{"formula": "SnSi2Ge3", "sg": "Imm2, #44", "case": "neutral Ge vacancy (next to 2 Ge and 2 Sn), 30-atom supercell, elemental reference states", "xc": "PBEsol", "remark": "doubtful: it includes the strain energy of another functional's geometry", "formation energy [eV]": 1.86}
{"formula": "HgZnSSe", "sg": "R3m", "case": "neutral Se-on-S antisite, 28-atom cell, from the pure elements", "xc": "PBE", "formation energy [eV]": 0.07}
{"formula": "AlGa5As6", "sg": "P3m1, #156", "case": "neutral Al on the As site (site 5 of 6), 36-atom supercell, elemental reference states", "xc": "MACE-MPA-0 (machine-learned potential)", "formation energy [eV]": 1.90}
{"formula": "HfSeTe", "sg": "P3m1", "case": "neutral Se-on-Te antisite, 27-atom cell, from the pure elements", "xc": "PBE+D3(BJ)", "formation energy [eV]": -0.74}
{"formula": "Ti2SrBaO6", "sg": "P4/mmm, #123", "case": "neutral O vacancy (site 1 of 3), 30-atom supercell, elemental reference states", "xc": "PBE", "formation energy [eV]": 5.04}
{"formula": "AgLi", "sg": "P3m1, #156", "case": "neutral Ag vacancy (site 1 of 2), 36-atom host supercell, Ag-rich regime", "xc": "BLYP", "remark": "doubtful: it includes the strain energy of another functional's geometry", "formation energy [eV]": 0.65}
{"formula": "rhombohedral BiAgSe2", "sg": "R-3m, #166", "case": "neutral Ag on the Bi site, 28-atom supercell, elemental reference states", "xc": "PBEsol", "formation energy [eV]": 1.18}
{"formula": "Ga3InCd2O8", "sg": "R-3m, #166", "case": "neutral Ga on the Cd site, 28-atom supercell, elemental reference states", "xc": "MACE-MPA-0 (machine-learned potential)", "remark": "doubtful: the cell, or its vacuum, may be too small for this result", "formation energy [eV]": -0.98}
{"formula": "Zn4CdMgO6", "sg": "P3m1, #156", "case": "neutral Zn vacancy (site 2 of 4), 36-atom supercell, elemental reference states", "xc": "PBE+D3", "remark": "doubtful: it includes the strain energy of another functional's geometry", "formation energy [eV]": 5.95}
{"formula": "GeBi4Te7", "sg": "P-3m1, #164", "case": "neutral Te vacancy (site 2 of 4), 36-atom supercell, elemental reference states", "xc": "r2SCAN", "remark": "doubtful: it includes the strain energy of another functional's geometry", "formation energy [eV]": 2.23}
{"formula": "TaNbC2", "sg": "Pmma", "case": "neutral Nb-on-Ta antisite, 32-atom cell, from the pure elements", "xc": "PET-OMAD-S (machine-learned potential)", "formation energy [eV]": 0.09}
{"formula": "In2Si2O7", "sg": "C2/m", "case": "neutral O vacancy (site 2 of 3), 33-atom cell, from the pure elements", "xc": "MACE-MPA-0+D3(BJ) (machine-learned potential)", "formation energy [eV]": 5.62}
{"formula": "VWS4", "sg": "P-6m2, #187", "case": "neutral S vacancy (next to 3 W), 24-atom supercell, elemental reference states", "xc": "rev-vdW-DF2", "formation energy [eV]": 3.39}
{"formula": "Si3CO8", "sg": "C2, #5", "case": "neutral H interstitial defect, 24-atom supercell, elemental reference states", "xc": "r2SCAN", "remark": "doubtful: it includes the strain energy of another functional's geometry", "formation energy [eV]": 1.40}
{"formula": "spinel Al2CdSe4", "case": "neutral native Cd interstitial, 28-atom supercell, elemental reference states", "xc": "PBE", "formation energy [eV]": 2.37}
{"formula": "TiTaSi4", "sg": "F222", "case": "neutral Ti vacancy, 48-atom cell, from the pure elements", "xc": "PBEsol", "formation energy [eV]": 4.00}
{"formula": "AuCuSn2", "sg": "P3m1", "case": "neutral Cu-on-Sn antisite (site 4 of 6), 36-atom cell, from the pure elements", "xc": "PET-MAD-S 1.6 (machine-learned potential)", "formation energy [eV]": 1.25}
{"formula": "MoSSe", "sg": "Pnma, #62", "case": "neutral Mo vacancy, 24-atom supercell, elemental reference states", "xc": "LDA", "remark": "doubtful: it includes the strain energy of another functional's geometry", "formation energy [eV]": 5.67}
{"formula": "GeSi2", "sg": "Cm, #8", "case": "neutral Si vacancy (site 3 of 8), 24-atom host supercell, Si-rich regime", "xc": "PET-OMAD-S (machine-learned potential)", "formation energy [eV]": 2.50}
{"formula": "HfTiTe4", "sg": "P-3m1", "case": "neutral O interstitial, 24-atom cell, from the pure elements", "xc": "MACE-MPA-0 (machine-learned potential)", "remark": "doubtful: it includes the strain energy of another functional's geometry", "formation energy [eV]": -2.35}
{"formula": "Zn2CdMgO4", "sg": "P3m1, #156", "case": "neutral H interstitial defect, 48-atom supercell, elemental reference states", "xc": "vdW-DF-cx", "remark": "doubtful: it includes the strain energy of another functional's geometry", "formation energy [eV]": 0.45}
{"formula": "LiScCoH5", "sg": "P4/nmm", "case": "neutral Co-on-Li antisite, 32-atom cell, from the pure elements", "xc": "PET-OMat-S (machine-learned potential)", "formation energy [eV]": 2.59}
{"formula": "SnCdSeTe", "sg": "R3m", "case": "neutral Sn vacancy, 28-atom cell, from the pure elements", "xc": "r2SCAN", "formation energy [eV]": 0.42}
{"formula": "BiTeI", "sg": "P3m1, #156", "case": "neutral I on the Te site, 27-atom supercell, elemental reference states", "xc": "PBE+D3(BJ)", "formation energy [eV]": 0.25}
{"formula": "ordered Hf0.75Zr0.25O2", "sg": "I-42m, #121", "case": "neutral Hf vacancy (site 2 of 2), 48-atom supercell, elemental reference states", "xc": "PBE", "formation energy [eV]": 16.02}
{"formula": "Sn3PbO8", "sg": "Cmmm, #65", "case": "neutral Sn vacancy (site 1 of 2), 24-atom supercell, elemental reference states", "xc": "PBE+D3", "remark": "doubtful: it includes the strain energy of another functional's geometry", "formation energy [eV]": 11.86}
{"formula": "WSiC2", "sg": "P6_3mc, #186", "case": "neutral Si vacancy, 32-atom supercell, elemental reference states", "xc": "SevenNet-0 (machine-learned potential)", "formation energy [eV]": 5.30}
{"formula": "ordered AlP0.5Sb0.5", "sg": "P3m1, #156", "case": "neutral Al vacancy (next to 1 P and 3 Sb), 36-atom supercell, elemental reference states", "xc": "rev-vdW-DF2", "remark": "doubtful: it includes the strain energy of another functional's geometry", "formation energy [eV]": 1.46}
{"formula": "Al2Na2K4As3P", "sg": "P1, #1", "case": "neutral As on the Al site, 24-atom supercell, elemental reference states", "xc": "PBEsol", "remark": "doubtful: it includes the strain energy of another functional's geometry", "formation energy [eV]": 1.74}
{"formula": "Co3IrSi4", "sg": "R3, #146", "case": "neutral Co vacancy, 32-atom supercell, elemental reference states", "xc": "PBEsol", "formation energy [eV]": 1.38}
{"formula": "CuPt-ordered Ga0.5Al0.5As", "case": "neutral As vacancy (next to 1 Al and 3 Ga), 64-atom supercell, elemental reference states", "xc": "PBE", "remark": "doubtful", "formation energy [eV]": 3.36}
{"formula": "NbMoS2Se2", "sg": "P3m1", "case": "neutral Se vacancy (site 1 of 4), 36-atom cell, from the pure elements", "xc": "optB88-vdW", "remark": "doubtful: it includes the strain energy of another functional's geometry", "formation energy [eV]": 2.81}